[HSE06 ΔSCF on r2SCAN+rVV10 geometries] hydroxylated (001) face of monoclinic-phase HfO₂ bearing 7.6 bridging OH groups per square nanometer, F atom (bonded to Si, and to Hf of the surface) of intact adsorbed SiF4, adsorbed at an areal density of 0.95/nm² (remark: not checked against measurements): core-level F 1s binding-energy shift (relative to F bonded to Si in gaseous SiF4) = -3.92 eV